cubic CsCdCl$_{3}$ (Pm$\bar{3}$m) (under biaxial strain of +1.5% in the (001) plane) was studied in BLYP, where its E$_{strained}$ − E$_{unstrained}$ equals 2.235 meV atom⁻¹ and its mean in-plane stress σ$_{∥}$ (positive = tensile) equals 0.716 GPa.
CaPtPb$_{2}$O$_{6}$ (Cmmm) ([100] axis strained by +4.5%, remaining dimensions unchanged) was studied in r2SCAN meta-GGA, where its E$_{strained}$ − E$_{unstrained}$ equals 19.75 meV atom⁻¹ and its σ$_{uniaxial}$ (tensile > 0) equals 9.489 GPa.
Within r2SCAN meta-GGA, AgAlO2 (P63/mmc) (+2.25% uniaxial strain along [1-100]) is found to have an E$_{strained}$ − E$_{unstrained}$ of 4.593 meV atom⁻¹ and a σ$_{uniaxial}$ (tensile > 0) of 6.105 GPa.
Within PET-MAD-S 1.6 (machine-learned potential), SiC (P42/mnm) (-1% uniaxial strain along [100]) is found to have an E$_{strained}$ − E$_{unstrained}$ of 1.012 meV atom⁻¹ and a σ$_{uniaxial}$ (tensile > 0) of -2.980 GPa.
Within DFT-LDA, InAl$_{4}$P$_{4}$Sb (R3m) (-3% uniaxial strain parallel to [11$\bar{2}$0]) is found to have an E$_{strained}$ − E$_{unstrained}$ of 7.107 meV atom⁻¹ and a σ$_{uniaxial}$ (tensile > 0) of -3.196 GPa.
SrTaP$_{2}$O$_{8}$ (C2/m) (biaxially strained by +2% in the (001) plane, cell otherwise fixed) was studied in PET-OMAD-S (machine-learned potential), where its E$_{strained}$ − E$_{unstrained}$ equals 6.118 meV atom⁻¹ and its mean in-plane stress σ$_{∥}$ (positive = tensile) equals 3.512 GPa.
hexagonal perovskite Ba$_{5}$Ta$_{4}$O$_{15}$ (under biaxial strain of +3% in the (0001) plane) was studied in DFT (PBEsol), where its E$_{strained}$ − E$_{unstrained}$ equals 20.48 meV atom⁻¹ and its mean in-plane stress σ$_{∥}$ (positive = tensile) equals 7.462 GPa.
GeSi$_{5}$ (Imm2) ([010] axis strained by -2.25%, remaining dimensions unchanged) was studied in DFT (PBEsol), where its E$_{strained}$ − E$_{unstrained}$ equals 5.992 meV atom⁻¹ and its σ$_{uniaxial}$ (tensile > 0) equals -4.208 GPa.
CdGa$_{4}$P$_{4}$Se (R3m) (+1% uniaxial strain parallel to [0001]) was studied in r2SCAN meta-GGA, where its E$_{strained}$ − E$_{unstrained}$ equals 1.027 meV atom⁻¹ and its σ$_{uniaxial}$ (tensile > 0) equals 1.523 GPa.
Within DFT (PBEsol), m-HfO$_{2}$ (+4.5% shear deformation between [100] and [010]) is found to have an E$_{strained}$ − E$_{unstrained}$ of 10.12 meV atom⁻¹ and a shear component of the stress tensor of 6.277 GPa.
Within CHGNet 0.3.0 (machine-learned potential), V$_{2}$MoO$_{8}$ (Cmm2) (under biaxial strain of -2% in the (001) plane) is found to have an E$_{strained}$ − E$_{unstrained}$ of 8.157 meV atom⁻¹ and a mean in-plane stress σ$_{∥}$ (positive = tensile) of -4.294 GPa.
Within PBEsol+D4, ceria (CeO2) (Fm-3m) (+3% shear strain between [001] and [110]) is found to have an E$_{strained}$ − E$_{unstrained}$ of 2.275 meV atom⁻¹ and a shear component of the stress tensor of 1.873 GPa.
Li$_{2}$AgAsS$_{4}$ (I$\bar{4}$2m) (biaxially strained by +4.5% in the (100) plane, cell otherwise fixed) was studied in r2SCAN meta-GGA, where its E$_{strained}$ − E$_{unstrained}$ equals 19.87 meV atom⁻¹ and its mean in-plane stress σ$_{∥}$ (positive = tensile) equals 3.073 GPa.
Within DFT (PBEsol), Al$_{2}$NP (Pmc2$_{1}$) (-1.5% uniaxial strain parallel to [010]) is found to have an E$_{strained}$ − E$_{unstrained}$ of 1.673 meV atom⁻¹ and a σ$_{uniaxial}$ (tensile > 0) of -2.382 GPa.
Within HSE06 hybrid DFT, Cu3Au-type Pd$_{3}$Sn (under biaxial strain of -1.5% in the (111) plane) is found to have an E$_{strained}$ − E$_{unstrained}$ of 5.145 meV atom⁻¹ and a mean in-plane stress σ$_{∥}$ (positive = tensile) of -3.975 GPa.
Within r2SCAN+D3(BJ), scheelite-type ScVO4 (I41/a) (+1.5% biaxial strain in the (001) plane, other dimensions held) is found to have an E$_{strained}$ − E$_{unstrained}$ of 6.455 meV atom⁻¹ and a mean in-plane stress σ$_{∥}$ (positive = tensile) of 6.425 GPa.
Within r2SCAN meta-GGA, Ba$_{3}$Sb$_{2}$O$_{8}$ (R$\bar{3}$m) (under biaxial strain of +1.2% in the (0001) plane) is found to have an E$_{strained}$ − E$_{unstrained}$ of 1.606 meV atom⁻¹ and a mean in-plane stress σ$_{∥}$ (positive = tensile) of 1.194 GPa.
Within r2SCAN-L, GaAl3P3Sb (Cm) (-2% uniaxial strain along [010]) is found to have an E$_{strained}$ − E$_{unstrained}$ of 2.924 meV atom⁻¹ and a σ$_{uniaxial}$ (tensile > 0) of -2.465 GPa.
Within r2SCAN meta-GGA, Si (Ia-3) (-2.4% biaxial strain in the (001) plane, other dimensions held) is found to have an E$_{strained}$ − E$_{unstrained}$ of 16.44 meV atom⁻¹ and a mean in-plane stress σ$_{∥}$ (positive = tensile) of -6.116 GPa.
Al2In2PAs3 (C2/m) (+3.6% biaxial strain in the (001) plane, other dimensions held) was studied in CHGNet 0.3.0 (machine-learned potential), where its E$_{strained}$ − E$_{unstrained}$ equals 24.16 meV atom⁻¹ and its mean in-plane stress σ$_{∥}$ (positive = tensile) equals 4.299 GPa.
9R-BaSiO$_{3}$ (under biaxial strain of +1.2% in the (11$\bar{2}$0) plane) was studied in rigid-ion Morse (force field), where its E$_{strained}$ − E$_{unstrained}$ equals 3.331 meV atom⁻¹ and its mean in-plane stress σ$_{∥}$ (positive = tensile) equals 3.557 GPa.
SiO$_{2}$ (C222$_{1}$) (+3.6% shear deformation between [100] and [010]) was studied in optB88-vdW, where its E$_{strained}$ − E$_{unstrained}$ equals 0.953 meV atom⁻¹ and its shear component of the stress tensor equals 0.537 GPa.
Within Stillinger-Weber (force field), Hg2Zn3S2Te3 (R3m) (+3% shear strain between [1-100] and [11-20]) is found to have an E$_{strained}$ − E$_{unstrained}$ of 1.790 meV atom⁻¹ and a shear component of the stress tensor of 0.719 GPa.
Within r2SCAN meta-GGA, KNa2TlBrCl3 (Pm) (+1.5% biaxial strain in the (001) plane) is found to have an E$_{strained}$ − E$_{unstrained}$ of 1.128 meV atom⁻¹ and a mean in-plane stress σ$_{∥}$ (positive = tensile) of 0.424 GPa.
Within DFT (PBEsol), Cu$_{4}$SnSiS$_{6}$ (Cm) (under biaxial strain of -1.2% in the (001) plane) is found to have an E$_{strained}$ − E$_{unstrained}$ of 2.520 meV atom⁻¹ and a mean in-plane stress σ$_{∥}$ (positive = tensile) of -1.848 GPa.
Within BEEF-vdW, Ti$_{3}$Si$_{4}$C$_{7}$ (R3m) (under biaxial strain of -1% in the (10$\bar{1}$0) plane) is found to have an E$_{strained}$ − E$_{unstrained}$ of 3.061 meV atom⁻¹ and a mean in-plane stress σ$_{∥}$ (positive = tensile) of -4.179 GPa.
Within MACE-MPA-0 (machine-learned potential), Cu$_{2}$ZnSiS$_{2}$Se$_{2}$ (Fmm2) (biaxially strained by -3% in the (001) plane, cell otherwise fixed) is found to have an E$_{strained}$ − E$_{unstrained}$ of 18.60 meV atom⁻¹ and a mean in-plane stress σ$_{∥}$ (positive = tensile) of -5.327 GPa.
NiCuAl (Cmcm) (under biaxial strain of -2.4% in the (010) plane) was studied in PET-OMat-S (machine-learned potential), where its E$_{strained}$ − E$_{unstrained}$ equals 12.96 meV atom⁻¹ and its mean in-plane stress σ$_{∥}$ (positive = tensile) equals -7.440 GPa.
InGa$_{3}$P$_{3}$Sb (Pm) (+2.25% shear deformation between [010] and [100]) was studied in DFT (PBEsol), where its E$_{strained}$ − E$_{unstrained}$ equals 1.336 meV atom⁻¹ and its shear component of the stress tensor equals 0.821 GPa.
Within r2SCAN+D3(BJ), 3R-WS$_{2}$ (R3m) (under biaxial strain of +1.5% in the (0001) plane) is found to have an E$_{strained}$ − E$_{unstrained}$ of 7.505 meV atom⁻¹ and a mean in-plane stress σ$_{∥}$ (positive = tensile) of 4.451 GPa.
Within PET-OMAD-S (machine-learned potential), NiCu$_{4}$ (I4/m) (under biaxial strain of +2.4% in the (001) plane) is found to have an E$_{strained}$ − E$_{unstrained}$ of 4.561 meV atom⁻¹ and a mean in-plane stress σ$_{∥}$ (positive = tensile) of 2.447 GPa.
Within BLYP+D3(BJ), Na2CsNbO4 (I-42m) (-1% biaxial strain in the (001) plane) is found to have an E$_{strained}$ − E$_{unstrained}$ of 1.111 meV atom⁻¹ and a mean in-plane stress σ$_{∥}$ (positive = tensile) of -1.018 GPa.